Computed values

Formula, Case, Functional, Remark, K-point splitting of the top two valence bands [meV], Change in average atomic-site electrostatic potential from the bottom layer to the top layer [mV]
SMoSe/SeMoS bilayer of Janus MoSSe in the AbA BcB configuration, "under a vertical pressure of 8 GPa, sites lettered from the bottom, anions in capitals", rev-vdW-DF2 with spin-orbit coupling, not checked against measurements, 142, -98.2